Calculated properties

CrB-type CuZr was studied in DFT-LDA (remark: doubtful: it includes the strain energy of another functional's geometry), where its energy relative to the Cm structure equals 5.08 meV/atom.
Within r2SCAN meta-GGA, LaPrCl6 [P-6] (+2.4% biaxial strain in the (0001) plane, other dimensions held) is found to have a calculated band gap of 1.20 eV.